First-principles data

Within WC, BaCd2AgSi (I4mm, No. 107) is found to have an average volume per atom of 24 Å³ per atom.

Within PBEsol, MgYIr2Ga2 (P-3m1, No. 164) ((0001)-plane biaxial strain: +2%) is found to have an average volume per atom of 18 Å³ per atom.